Simulation summary

Within the RPA on a second structure type (on r2SCAN's orbitals), rock salt NaF is found to have a relative energy of the zincblende structure in the random-phase approximation of 112 meV atom⁻¹.